Simulation summary

compound  space group  theory  E_form [eV atom⁻¹]
Au₂Sc₃Sn  Cmmm  r²SCAN  -0.75